MoN [Pnma, #62], sulfur trapped by the molybdenum vacancy, S adjacent to 5 Mo and 4 N, with off-site displacement of host N by r²SCAN+rVV10 on rescaled r²SCAN geometries (remark: not checked against measurements; the small cell strains the interstitial, raising its energy) -> ZPE-uncorrected E_bind(S_i–vacancy) with attraction taken as positive 1.47 eV, vacancy trap binding energy for the sulfur interstitial (attraction positive, r2SCAN ZPVE included) 1.47 eV